Calculated properties

## Cs8AgAuBr6 (Immm)
HSE06 results
E_mix (ref. Cs4AuBr3 and Cs4AgBr3, both Cmmm): 0.346 meV atom⁻¹